rhombohedral ordered Mg0.5Cd0.5S (R3m), +1.5% biaxial strain in the (10-10) plane | MACE-MPA-0 (machine-learned potential) | E(ε) − E(0): 2.533 meV atom⁻¹ | mean in-plane normal stress in the tension-positive convention: 1.101 GPa